First-principles data

Q: What does DFT (r2SCAN) give for tetragonal Th2N2Te (space group No. 139)?
A: The static k value is 31.8.